Computed values

We ran hybrid DFT (HSE06) on a two-dimensional structure of WMo<sub>2</sub>S<sub>5</sub>Te (remark: doubtful) and found that its valence band maximum below the vacuum level is 5.59 eV.